r²SCAN+rVV10 predicts that SiH(NMe2)3 adsorbed on bare Al(111) (coverage 0.91 per nm², intact) has a min. nonbonded d(H···Al), H in adsorbate, Al in surface of 2.27 Å and a largest change in silicon-hydrogen bond length on adsorption of 0.022 Å.